| crystal | space group | system | functional | remark | result |
|---|---|---|---|---|---|
| InAl₄P₅ | R3m, No. 160 | (0001) biaxial strain, ε = -0.5% | DFT (PBEsol) | without LO-TO splitting | highest phonon wavenumber at q = 0 (without LO–TO splitting) 468 cm⁻¹ |
| Ta₂WTiC₂ | Pm, No. 6 | - | v2-sregTM | - | mean density of states in a window of roughly ±0.2 eV centred on EF 0.282 states/eV per atom |
| MnAgZnIn | P4mm, No. 99 | - | DFT (r2SCAN) | - | V/N 17 Å^3/atom |
| Ba₄H₄AtCl₃ | I4mm, No. 107 | - | DFT (PBEsol) | - | bulk modulus K 28 GPa |
| Cs₂PbI₂At₂ | I4/mmm, No. 139 | under an applied pressure of 1.5 GPa | DFT (r2SCAN) | doubtful: two programs disagree under PBEsol | length of lattice vector c 18.99 Å |
| BaAg₂GaSn | Imm2, No. 44 | - | PET-OMat-S (machine-learned potential) | - | min. optical phonon freq. at Γ (imag. as negative) 35.94 cm⁻¹ |
| fluorite-type PtSn₂ | Fm3̄m, No. 225 | (110) biaxial strain, ε = +2.4% | SCAN | - | mean density of states in a window of roughly ±0.2 eV centred on EF 0.324 states/eV per atom; ⟨vF⟩ 8.645 10⁵ m/s |
| RbKHgTe | F4̄3m, No. 216 | - | DD-RSH-CAM | - | calculated band gap 2.7 eV |
| TaWCo₄ | Cmmm, No. 65 | in the TaWMo₄ lattice | DFT (PBEsol) | - | magnetic moment per atom 0.4 μB/atom |
| CaGe2Ir2 | I4/mmm | - | DFT (PBEsol) | - | ρλ product along [001] 10.87 10⁻¹⁶ Ω m² |
| AgHg₂AlSe₂S₂ | Cm, No. 8 | - | GW (G0W0 from r2SCAN) | - | calculated minimum direct band gap 0.897 eV |
| Ga₃Al₃P₂Sb₄ | P3m1, No. 156 | in the Ga₃Al₃P₂As₄ lattice | DFT (r2SCAN) | - | mean density of states in a window of roughly ±0.4 eV centred on EF 0.040 states/eV per atom |
| MgAl2Se4 | Fd-3m | - | DFT (PBEsol) | - | V/N 22 Å^3/atom |
| MgRuAl | Pmmm, No. 47 | - | DFT (PBEsol) | without LO-TO splitting | highest phonon wavenumber at q = 0 (without LO–TO splitting) 399 cm⁻¹ |
| MoNi₃ | Pm3̄n, No. 223 | - | hybrid DFT (HSE06) | without LO-TO splitting | highest phonon wavenumber at q = 0 (without LO–TO splitting) 408 cm⁻¹ |
| Ca3PbO5 | P-43m | - | r2SCAN+rVV10 | - | V/N 16 Å^3/atom |